| crystal | space group | system | functional | energy relative to the unstrained cell [meV/atom] | uniaxial stress, positive in tension [GPa] |
|---|---|---|---|---|---|
| KTaO3 | Pm-3m | -3% uniaxial strain along [111] | PET-OMat-S (machine-learned potential) | 9.325 | -7.670 |